Calculated properties

crystal  symmetry  case  functional  result
Ti<sub>2</sub>SSe<sub>3</sub>  C2/m  -  rVV10  formation enthalpy -1.17 eV atom⁻¹
Au<sub>3</sub>Ag<sub>2</sub> intermetallic  C2/m  (001) in-plane biaxial strain of -2.4%  EAM (force field)  V/N 16.6 Å3/atom
Sc<sub>2</sub>ZrIn intermetallic  P4/mmm  -  r2SCAN+D3(BJ)-ATM  density of states N(E) averaged over approximately E<sub>F</sub> ± 0.2 eV 0.851 states/eV per atom; mean Fermi velocity ⟨v<sub>F</sub>⟩ 3.248 10⁵ m/s
MgHfAgZn intermetallic  F-43m  -  r²SCAN  density of states N(E) averaged over approximately E<sub>F</sub> ± 0.2 eV 0.375 states/eV per atom; mean Fermi velocity ⟨v<sub>F</sub>⟩ 6.853 10⁵ m/s; ħω_p (directional average) 5.311 eV; (ρλ)_avg over directions 12.72 10⁻¹⁶ Ω m²